DFT results

DFT (PBEsol) predicts that Al5P2AsSb2 in R3m (-1% biaxial strain in the (0001) plane) (remark: without LO-TO splitting) has a highest-frequency Γ mode without LO–TO splitting of 440 cm⁻¹.

DFT (PBEsol) predicts that MgZr3Pt2AgAl2 in Amm2 has a bulk modulus B of 139 GPa.

PET-OMat-S+D3(BJ) (machine-learned potential) gives In3Ga2Al2Sb7 in R3m an E$_{form}$ of 0.0 eV per atom.

vdW-DF-C09 gives ZrVS$_4$ in P2/m an E$_{form}$ of -1.4 eV per atom.

PET-OMat-S (machine-learned potential) predicts that TiTa$_4$Mo in C2/m ([100] axis strained uniaxially by -1.5%) (remark: without LO-TO splitting) has a highest-frequency Γ mode without LO–TO splitting of 223 cm⁻¹.

DFT (r2SCAN) predicts that CsCaBr3 in P4/mbm has an E$_{form}$ of -2.4 eV per atom.

PBEsol+SOC predicts that VRh in Cmmm (+4.5% biaxial (100) strain at constant perpendicular cell length) has a computed VBM–CBM gap of 0.0 eV.

HSEsol+SOC predicts that V$_6$GaSb in Pm$\bar{3}$ has a computed VBM–CBM gap of 0.0 eV.

HSE06+BSE gives ScAsO4 in P2/c an E$_b$^exc of the direct-exciton ground state of 0.662 eV, an energy of the lowest optically active exciton of 4.552 eV and a BSE refractive index at 589 nm of 2.167.

DFT-LDA predicts that BaBiAsO$_6$ in P312 (lattice fixed to that of SrBiAsO$_6$) (remark: without LO-TO splitting) has a highest-frequency Γ mode without LO–TO splitting of 696 cm⁻¹.

WC predicts that Sr4SnTe5 in I4/mmm (+1.5% uniaxial strain along [001], other dimensions held) has a computed minimum direct energy gap of 0.851 eV.

rSCAN gives In2Ga2N3As in Cm (remark: doubtful: it includes the strain energy of another functional's geometry) an E$_{form}$ of -0.1 eV per atom.

DFT (PBEsol) predicts that HfNb3 in Fm-3m has a bulk modulus B of 159 GPa.

DFT-LDA predicts that LiBaAs in P$\bar{6}$m2 has a V/N of 25 A^3/atom.

DFT (r2SCAN) gives FrAgO2 in Cmcm (remark: doubtful) a hole effective mass (harmonic mean over directions) of 2.815 mₑ.

DFT (PBEsol) predicts that Ba$_3$Ti$_2$S$_6$ in I4/mmm (-0.5% isotropic strain within the (001) plane) has a mean density of states in a window of roughly ±0.4 eV centred on E$_F$ of 0.618 states/eV per atom, a maximum local spin moment of 0.000 Bohr magnetons, a strain-induced change in total energy of 0.614 meV/atom, a ⟨σ$_∥$⟩ (tension positive) of -0.759 GPa and a spin polarization ratio near the Fermi energy of 3.85 %.

MACE-MPA-0 (machine-learned potential) gives Pb$_5$Sn$_2$S$_5$Se$_2$ in R3m a V/N of 27 A^3/atom.

hybrid DFT (HSE06) gives ZnInSn in P4/nmm (remark: doubtful: it relaxed to a cell whose proportions differ from the given one's by over 8%; without LO-TO splitting) a highest-frequency Γ mode without LO–TO splitting of 143 cm⁻¹.

DFT (r2SCAN) predicts that InAl$_5$AsSb$_5$ in P3m1 (-1.5% isotropic strain within the (11$\bar{2}$0) plane) has a frequency of the lowest Γ-point optical mode (negative values denote imaginary frequencies) of 31.68 cm⁻¹.

r²SCAN+D3(BJ) gives CaY$_2$O$_4$ in Fd$\bar{3}$m a frequency of the lowest Γ-point optical mode (negative values denote imaginary frequencies) of 93.11 cm⁻¹, a ⟨ε$_∞$⟩ of 3.479, a direction-averaged n(0) of 1.865 and an optical anisotropy Δn (n$_e$ − n$_o$) of 0.000.

DFT-LDA predicts that Hf$_3$SSe$_5$ in P3m1 has an E$_{form}$ of -1.4 eV per atom.

DFT (r2SCAN) gives InCu in P6$_3$/mmc (5 GPa) a frequency of the lowest Γ-point optical mode (negative values denote imaginary frequencies) of 113.7 cm⁻¹.

DFT (PBEsol) gives YGaAl$_3$N$_5$ in Imm2 a frequency of the lowest Γ-point optical mode (negative values denote imaginary frequencies) of 87.42 cm⁻¹, a ⟨ε$_∞$⟩ of 5.697 and a direction-averaged n(0) of 2.387.

DFT (r2SCAN) gives Cd2Au3Si in R-3m a mean density of states in a window of roughly ±0.2 eV centred on E$_F$ of 0.347 states/eV per atom.